Computed values

the reaction MoOCl4* → MoCl4* + O* on Mo(110) precovered with 7.1 CH3 per nm², 1.12 nm² cell | harmonic transition-state theory on RPBE//rev-vdW-DF2 (remark: the barrier may be too high, as the path starts above the reactants' lowest state; the layer rearranges into a higher form than its reference, and a lower one may exist; may be too fast, as any rise to the separated fragments isn't counted) | log10 γ (reaction probability per gas-phase collision with the surface, no blocking by the layer, 300 °C): -14.4
reaction Ru(cymene)(chd)* → Ru(cyclo[C(C(CH3)2)CHCHC(CH3)CHCH])(chd)* + H* on Ru(0001) precovered with 0.6 cymene per nm², 1.59 nm² cell, chd: 1,3-cyclohexadiene, cymene: p-cymene | harmonic transition-state theory on optB88-vdW//rev-vdW-DF2 (remark: the same calculation in rev-vdW-DF2 missed its lab check on clean surfaces' barriers; any barrier to entering the layer is left out; may be too fast, as any rise to the separated fragments isn't counted) | log10 γ (reaction probability per gas-phase collision with the surface, no blocking by the layer, 300 °C): 0.0
reaction Rh(C2H4)2(Cp)* → Rh(C2H4)(Cp)* + C2H4* on Rh(111) precovered with 1.9 (Cp) per nm², 1.57 nm² surface supercell | harmonic transition-state theory on RPBE//rev-vdW-DF2 (remark: any barrier to entering the layer is left out; only an estimate, as no saddle converged; may be too fast, as any rise to the separated fragments isn't counted) | log10 γ (reaction probability per gas-phase collision with the surface, no blocking by the layer, 300 °C): -19.0